Calculated properties

compound & system & functional & remark & relative energy E_rel (reference: Pnma structure) [meV/atom] \\
\hline
Ni2In-type calcium hydride & input structure: Cmcm, No. 63 & HSE12 & doubtful: it includes the strain energy of another functional's geometry & 62.87 \\